DFT results

Calculations on the surface reaction MoO2(NH)(ads) → MoO2N(ads) + H(ads) on the Mo/N-terminated (001) plane of β-Mo2N with r2SCAN+rVV10//rev-vdW-DF2 (remark: this method puts whole depositions too far uphill) yield an energy change of the surface reaction, each species adsorbed on its own of 0.02 eV. Calculations on an O atom (bonded to 1 In and 2 Ga; 3.29 Å from the defect) at an O vacancy (charge +2; the missing O was bonded to 1 In, 1 Ga and 2 Zn; nearest metals Zn at 1.8 Å, Zn at 1.8 Å, Ga at 2.7 Å, In at 3.0 Å and Zn at 3.0 Å) in amorphous phase of InGaZnO4 (3 K/ps quench) with LAK on r2SCAN geometries (remark: such values missed their lab check; a learned potential made the glass; includes a lasting rearrangement of the glass) yield a ¹⁷O NMR quadrupolar coupling parameter C_Q of 3.35 MHz.